Simulation summary

| Formula | System | Method | Remark | Distance from the added H to the nearest Zr after relaxation [Å] | Distance from the added H to the nearest O after relaxation [Å] | Distance from the added H to the nearest Hf after relaxation [Å] |
|---|---|---|---|---|---|---|
| MFM capacitor at V = 0 (film: Pca21 Hf₀.₅Zr₀.₅O₂ (001), both electrodes: TiN (111) with Ti termination) | 8 cation planes thick, ordered alloy, rock-salt TiN strained to fit the film, abrupt single-domain model, polarization counted from cubic fluorite, polarized from bottom to top, with one added H atom between cation planes 2 and 3 from the bottom, one per 79 Å², neutral cell | r2SCAN+rVV10 | not checked against measurements; the defect may be spread over several sites; the film became distorted at an interface | 2.03 | 2.31 | 2.26 |